Calculated properties

compound  space group  case  functional  DOS near E<sub>F</sub> (about ±0.2 eV) [states/eV per atom]  energy difference ΔE with respect to the unstrained lattice [meV/atom]  average in-plane stress (tensile positive) [GPa]
VMoN2  P-6m2  +2% biaxial strain in the (0001) plane, other dimensions held  r²SCAN  0.583  17.38  14.36